RPBE//rev-vdW-DF2 run on reaction Ru(C6H6)(chd)* → Ru(cyclo[CCHCHCHCHCH])(chd)* + H* on Al-terminated RuAl(100) precovered with 16.1 H per nm², 1.61 nm² cell, chd: 1,3-cyclohexadiene (remark: the barrier may be too high, as the path starts above the reactants' lowest state; it binds differently on the clean surface) finished: difference in gas-referenced transition-state energy between the covered and clean surfaces (covered − clean) = -0.20 eV